Calculated properties

| Crystal | Symmetry | System | Theory | Remark | Result |
|---|---|---|---|---|---|
| [B(OH)4]⁻ + C2H5NO2 = [B(C2H4NO2)(OH)3]⁻ + H2O (aqueous) | - | ligand, in any protonation state: glycinate | r²SCAN-D4/SMD//B3LYP-D4 with no outer waters | not checked against measurements, and ωB97M-V/SMD's mean absolute error on binding constants is 8.1 log units | log Keq at 25 °C 0.3 |
| amorphous SiO2 with 4.1 OH per nm² | - | reaction Mo(CO)6 → Mo(CO)5* + CO at a full inhibitor layer of trimethoxy(propyl)silane (bound by Si(nPr)(OMe)3 + H* → SiC5H13O2* + CH4O; 2.8 per nm²), 1.45 nm² cell, gas at 10 Pa | transition-state theory on optB88-vdW//r²SCAN+rVV10 | not checked against measurements; from a constrained structure, not a true saddle; one patch of a glass that a learned potential made; the final products' energy is unknown; the slab has a lower form; with estimated vibrations | log10 of the net rate per site in s⁻¹ at 150 °C, ignoring competing reactions -39.0; log10 of the net rate per site in s⁻¹ at 250 °C, ignoring competing reactions -31.6; log10 of the net rate per site in s⁻¹ at 350 °C, ignoring competing reactions -26.6 |
| gas-phase dissociative electron attachment e⁻ + Pd(allyl)H → Pd(allyl) + H⁻ | - | - | r²SCAN-D4//ωB97X-D3(BJ) | not checked against measurements | thermochemical threshold Eth(0 K) 2.18 eV |
| wurtzite AlN | P63mc, hexagonal | tungsten dopant on an aluminum site, net charge +3 per defect, number density 1 x 10^20/cm^3, scattering by free charge carriers excluded | HSE06 (partly with r²SCAN force constants) + T-matrix and Boltzmann transport | the same calculation in r2SCAN missed its lab check on dopants that give free carriers | average phonon-defect scattering rate at 2 THz due to the mass difference only 7.4 ns⁻¹; average phonon-defect scattering rate at 3 THz due to the mass difference only 130 ns⁻¹; average phonon-defect scattering rate at 4 THz due to the mass difference only 530 ns⁻¹; average phonon-defect scattering rate at 6 THz due to the mass difference only 87 ns⁻¹; average phonon-defect scattering rate at 8 THz due to the mass difference only 58 ns⁻¹; average phonon-defect scattering rate at 12 THz due to the mass difference only 76 ns⁻¹ |
| gas-phase dissociative electron attachment e⁻ + AlH2(NHtBu) → AlH2⁻ + NHtBu | - | - | B2GP-PLYP-D3(BJ)//ωB97X-D3(BJ) | not checked against measurements | thermochemical threshold Eth(0 K) 3.45 eV |
| amorphous WO3 with 4.1 OH per nm² (a model of tungsten's native oxide) | - | butanethiol adsorbed, 1.46 nm² cell | rev-vdW-DF2//r²SCAN+rVV10 | not checked against measurements; one patch of a glass that a learned potential made | ΔE_ads for the molecularly adsorbed state (negative = stable) -0.82 eV |
| SiCl2SiCl3(ads) → SiCl3(ads) + SiCl2(ads) on NiSi2(111) with Si termination | - | - | harmonic transition-state theory on optB88-vdW//rev-vdW-DF2 | the same calculation in rev-vdW-DF2 missed its lab check on barriers; further bonds break past the saddle | log10(k1/s⁻¹), forward step, T = 200 °C 6.8; log10(k1/s⁻¹), forward step, T = 300 °C 7.8; log10(k1/s⁻¹), forward step, T = 400 °C 8.6; log10 of the reverse rate coefficient in s⁻¹ per surface site at 300 °C, for unit coverages of the reacting species 5.5 |
| Ga2O3 with an amorphous structure | - | Ga atom (bonded to 5 O at 1.89 to 2.00 Å), melt-quench model no. 1, without defects | r²SCAN with semicore states | such values missed their lab check; a learned potential made the glass | ⁷¹Ga C_Q 20.3 MHz |
| reactant complex of the gas-phase reaction Ru(tmm)(CO)2 + Si(CH3)(OSiH3)3 → Ru(Si(OSiH3)3)(CH3)(tmm)(CO)2 | - | singlet; second reactant: a molecular model of a methyl; surface modeled: a low-k organosilicate; tmm: trimethylenemethane | ωB97X-D3(BJ) | - | Mayer bond order of the additional C–Si bond between the two reactants 0.14; sum of Hirshfeld charges on the atoms of the first reactant 0.15 e |
| gaseous MgCp(NMe2) | - | - | PBE0-D3(BJ) | - | smallest Mg-C interatomic distance, central atom to ligand 2.308 Å; longest Mg–C coordination distance at the Mg center 2.311 Å; d_Mg-N (central atom-ligand bond) 1.897 Å; IAO atomic charge at the Mg center 1.69 e; Bader partial charge on the Mg centre 1.69 e |
| reaction Al(Me-amd)(CH3)2* → Al(Me-amd)(CH3)* + CH3* on Cu(111) | - | Me-amd: N,N'-dimethylacetamidinate | rev-vdW-DF2 | this method puts whole depositions too far uphill | ΔrE for separately adsorbed species -0.08 eV |
| a 6-layer stack of InSe in AbbA BccB AbbA BccB AbbA BccB stacking | - | sites lettered from the bottom, anions in capitals | r²SCAN+rVV10 | not checked against measurements | average electrostatic potential at the atoms of layer 2 relative to those of layer 1 (layers numbered from the bottom) 12.0 mV; net electron transfer from layer 1 to the overlying layer 2 0.22 ×10¹² cm⁻²; average electrostatic potential at the atoms of layer 3 relative to those of layer 2 (layers numbered from the bottom) 3.8 mV; net electron transfer from layer 2 to the overlying layer 3 -0.38 ×10¹² cm⁻²; average electrostatic potential at the atoms of layer 4 relative to those of layer 3 (layers numbered from the bottom) -2.7 mV; net electron transfer from layer 3 to the overlying layer 4 0.36 ×10¹² cm⁻² |
| dissociative electron ionisation of an isolated WF5(NCO) molecule into WF5⁺, neutral NCO and 2 outgoing electrons | - | - | PBE0-D3(BJ)//ωB97X-D3(BJ) | not checked against measurements | thermochemical threshold Eth(0 K) 12.79 eV |
| Li-Si co-doped wurtzite GaN with 4.17% Li and 8.33% Si on the cation sites | - | zero pressure, one Ga42Si4Li2N48 SQS | r²SCAN+rVV10 | - | cell volume normalised by the number of cation sites 22.17 Å3; c/a axial ratio 1.626; mean u parameter 0.3768 |
| (0001) surface of β-Si3N4 bearing 6.0 NH2 and 6.0 NH per square nanometer | - | band of the bend of NH bonded to Hf and Si (one mode per cell) at the reacting site after the step N-H* + Hf(MeCp)2Me(OMe) → N-Hf(MeCp)2(OMe)* + CH4, 1.5 nm² surface cell | r²SCAN+rVV10 | not checked against measurements; the product may have lower forms | IR intensity per cell with the field normal to the surface 79 km/mol |
| gas-phase dissociation Zr(NH2)2(NMe2)2 → Zr(NH2)2(NMe2) + NMe2 | - | - | r²SCAN-D4//ωB97X-D3(BJ) | not checked against measurements | bond dissociation energy at 0 K 3.46 eV |
| Si-terminated hexagonal MoSi2(10-11) with adsorbed HF | - | - | rev-vdW-DF2 | - | ZPE change on adsorption 0.03 eV; Bader net charge Q_ads -0.08 e; Δφ on adsorption at 1.07 nm² per adsorbate 0.42 eV; maximum harmonic vibrational wavenumber of the adsorbate 3563 cm^-1 |
| aqueous Si-O scission with OH⁻ as the etching species (Si(OH)3-OSi(OH)3 cluster for SiO2) | - | plus 3 explicit H2O, etchant conc. 1 M, proceeding associatively | DLPNO-CCSD(T)/CBS//B3LYP-D4 plus ωB97M-V/SMD solvation | this method missed its lab check | ΔGRC relative to isolated reactants (T = 25 °C) -24.9 kJ/mol; Gibbs energy of activation for TS1 measured from the separated reactants (Si-O formation and H transfer, 25 °C) 21.3 kJ/mol; ΔG(separated reactants → intermediate adduct) at 25 °C -4.6 kJ/mol; G(TS2) − G(separated reactants) for the Si–O bond-breaking step at 25 °C 19.7 kJ/mol; ΔG of the product complex vs. separated reactants (25 °C) -14.4 kJ/mol |
| hexagonal La2O3 | - | titanium dopant on a lanthanum site | HSE06 hybrid DFT | this method missed its lab check on levels | 300 K emission peak width (FWHM) for capture of a VBM hole by the 0 charge state 0.80 eV |
| gaseous IrF | - | name: iridium monofluoride | ωB97X-D3(BJ) | - | Ir partial atomic charge (Hirshfeld) 0.23 e; F partial atomic charge (Hirshfeld) -0.23 e; Hirshfeld spin on Ir 1.89; Hirshfeld spin on F 0.11 |
| polar o-ZrO2 with 18.8% of the cations replaced by Er and 4.69% of the O sites left vacant as compensation | - | zero pressure, one Zr26Er6O61 SQS | DFT (PBEsol) | not checked against measurements; the polar phase is strongly distorted; a more distorted form of the stress-free polar phase is lower | unit-cell dimension a 5.223 Å; lattice parameter b 5.111 Å; c-axis lattice parameter 5.147 Å |
| interstitial H near the interface of SiO2 on Si0.5Ge0.5(001) strained to Si | - | 0.4 Å into the amorphous SiO2 from interface 1, bonded to 1 Si at charge +1, bonded to 1 Si at charge -1, Fermi level at the VBM of Si0.5Ge0.5, against H2 molecules | r2SCAN meta-GGA | one site in one model; includes a wider rearrangement of the stack; not checked against measurements | ΔHf (q = -1) 0.79 eV |
| reaction CH2C* → CH2* + C* on Si-terminated TiSi(210) (axes b < c < a) | - | - | harmonic transition-state theory on rev-vdW-DF2 | this method missed its lab check on barriers; the surface itself rearranges | log10 of the reverse rate coefficient in s⁻¹ per surface site at 300 °C, for unit coverages of the reacting species 1.9 |
| Sn-substituted β-Ga2O3 (C2/m, Sn on Ga sites, Sn/(Sn+Ga) = 4.17 at.%, 1.6×10²¹ cm⁻³) | - | r2SCAN cell dimensions of the dopant-free crystal, periodic neutral dopants on 6-coordinate sites with O ligands, local point group m, spin-orbit effects excluded | r2SCAN meta-GGA | not checked against measurements | no. of mobile electrons per dopant atom 1 |